Relaxed structures from a DFT study of the gas-phase protolysis RuCl3I + HI → RuCl2I2 + HCl

They can include metastable forms and fragments. Learned potentials proposed many of the starting structures.

A free molecule (3 Cl, 1 I and 1 Ru atoms, singlet), relaxed in ωB97X-D3(BJ):
5
pbc="F F F"
Ru -0.115 0.063 -0.076
Cl 0.315 2.178 -0.172
Cl -1.868 -0.398 1.101
Cl -0.108 -0.901 -2.01
I 1.775 -0.942 1.156

A free molecule (3 Cl, 1 I and 1 Ru atoms, triplet), relaxed in ωB97X-D3(BJ):
5
pbc="F F F"
Ru 0.088 -0.345 0.15
Cl 0.743 -1.574 -1.55
Cl -1.92 0.205 -0.484
Cl -0.067 -0.099 2.327
I 1.156 1.813 -0.443

A free molecule (3 Cl, 1 I and 1 Ru atoms, quintet), relaxed in ωB97X-D3(BJ):
5
pbc="F F F"
Ru -0.024 -0.086 0.051
Cl 1.542 -0.296 1.597
Cl -1.258 -1.282 -1.339
Cl -1.658 0.621 1.377
I 1.397 1.044 -1.686

A free molecule (2 Cl, 2 I and 1 Ru atoms, singlet), relaxed in ωB97X-D3(BJ):
5
pbc="F F F"
Ru -0.09 -0.09 -0.117
Cl 0.818 -1.682 -1.261
Cl -2.176 0.323 -0.503
I 0.228 -0.527 2.286
I 1.219 1.977 -0.405

A free molecule (2 Cl, 2 I and 1 Ru atoms, triplet), relaxed in ωB97X-D3(BJ):
5
pbc="F F F"
Ru -0.226 0.353 0.181
Cl 0.706 2.141 -0.691
Cl -1.719 -0.544 1.518
I -0.558 -1.03 -1.852
I 1.797 -0.921 0.843

A free molecule (2 Cl, 2 I and 1 Ru atoms, quintet), relaxed in ωB97X-D3(BJ):
5
pbc="F F F"
Ru 0.159 -0.017 0.061
Cl 1.546 1.01 -1.319
Cl 0.044 -1.189 1.932
I -0.633 -1.814 -1.516
I -1.116 2.01 0.842
